{"compound": "amorphous Ga-Zn oxide (Ga:Zn = 1:2)", "system": "O atom (neighbours Ga at 1.87 Å (which has 4 O), Zn at 2.00 Å (4 O), Zn at 2.05 Å (4 O), Zn at 2.13 Å (4 O)), defect-free, quenched sample 7", "method": "r2SCAN ΔSCF", "remark": "not checked against measurements; a learned potential made the glass", "O 1s core-level binding energy shift relative to the O average in the defect-free film [eV]": -0.11}
{"compound": "gas-phase dissociative ionization e⁻ + V(O)Et3 → VEt3 + O⁺ + 2 e⁻", "method": "B2GP-PLYP-D3(BJ)//ωB97X-D3(BJ)", "remark": "not checked against measurements", "thermochemical threshold Eth(0 K) [eV]": 20.95}
{"compound": "amorphous In-Zn oxide (In:Zn = 5:1)", "system": "In atom (bonded to 5 O; to 6 O without the defect; 2.20 Å from the defect) at an O vacancy (charge +2; the missing O was bonded to 3 In and 1 Zn; nearest metals In at 2.2 Å, In at 2.3 Å, Zn at 2.7 Å, In at 2.7 Å and In at 3.4 Å)", "method": "r2SCAN meta-GGA", "remark": "not checked against measurements; a learned potential made the glass; without the cell's charged background, about 0.2 eV higher per unit of positive charge; with the core hole its sign may differ", "initial-state In 1s binding energy relative to the average for indium in the defect-free film [eV]": -0.12, "In 1s BE shift (initial state only, same atom, defective minus pristine) [eV]": 0.13}
{"compound": "clean MgO(100)", "system": "one impact of a neutral 25 eV Ar atom, incidence angle 0°, b = 1.09 Å from the top O and b = 1.11 Å from the top Mg, T_slab = 0 K, depth below the uppermost host atom, negative above", "method": "r2SCAN molecular dynamics", "remark": "the total energy wasn't well conserved; one trajectory, not a mean", "kinetic energy carried by the projectile 1.2 fs into the trajectory [eV]": 25.04, "kinetic energy carried by the projectile 7.1 fs into the trajectory [eV]": 25.05, "kinetic energy carried by the projectile 13 fs into the trajectory [eV]": 24.86, "kinetic energy carried by the projectile 19 fs into the trajectory [eV]": 23.28, "kinetic energy carried by the projectile 25.5 fs into the trajectory [eV]": 15.36, "kinetic energy carried by the projectile 28.7 fs into the trajectory [eV]": 9.36}
{"compound": "uncovered (111) face of copper", "system": "Si atom (in SiH3; bonded to 3 H, and to 3 Cu of the surface) of the adsorbed product of the step SiH3(NiPr2) → SiH3* + NiPr2*, θ = 1.14 nm⁻²", "method": "r2SCAN+rVV10", "remark": "the product may have lower forms", "length of the shortest silicon–hydrogen bond [Å]": 1.49, "longest Si-H bond distance [Å]": 1.57, "minimum adsorbate–substrate bond length d(Si–Cu) [Å]": 2.40, "longest Si–Cu(surf) bond length [Å]": 2.44, "height h above the top non-H atom of the adsorbate-free slab [Å]": 2.0}
{"compound": "gas-phase abstraction Sc(acac)3 + OH → Sc(CH3C(O)CHC(CH2)O)(acac)2 + H2O", "system": "acac: acetylacetonate", "method": "ωB97X-D3(BJ)", "q_Hirshfeld(Sc) in product 1 [e]": 0.53, "r_O–H (new bond in product 2) [Å]": 0.96, "MBO of the newly formed O–H bond in product 2": 1.00, "partial atomic charge of oxygen in the second product (Hirshfeld method) [e]": -0.33}
{"compound": "titanium (Ti)", "space_group": "P6_3/mmc", "system": "isolated [0001] wire in vacuum, 0.44 nm in diameter,, 4 atoms/cell", "method": "PBEsol on rescaled r2SCAN geometries", "remark": "this method missed its lab check on elements' work functions", "WF [eV]": 3.61}
{"compound": "columbium (Nb)", "space_group": "Im-3m", "system": "interstitial Rh diffusion", "method": "RPBE on r2SCAN geometries", "remark": "not checked against measurements; activation energies built on it missed their lab check", "barrier to long-range 3D migration [eV]": 0.11}